DFT-r2SCAN predicts that monoclinic Au2AsPO8 (space group C2) has a mean atomic volume of 15 Å³ per atom. AM05 gives rhombohedral MnCr3Hf2 (space group R-3m) (+1.2% [11-20] uniaxial strain) a mean atomic volume of 14 Å³ per atom.